First-principles data

bare NiAl (110) substrate, surface Al atom (bonded to 6 Ni and 2 Al, and to N of the adsorbate; 0.2 Å above the adsorbate-free surface's top heavy atom) beside intact adsorbed tBuNH2, θ = 1.08 nm⁻² / r2SCAN on r2SCAN+rVV10 geometries / net Bader charge of the aluminum atom in the ground state: 1.74 e / net Bader charge of the core-ionized aluminum atom, core-hole charge included: 0.34 e
uncoated GaN(10-10) substrate, ordered monolayer of the thiol C18H38S (R-SH → RS* + H*, R = octadecyl, H* on a surface anion), grafting density 2.43 molecules/nm², 2 per simulation cell / rev-vdW-DF2 (remark: this kind of calculation missed its lab check; such changes were mostly too negative) / vacuum level shift ΔE_vac on coating, excluding band bending: -0.79 eV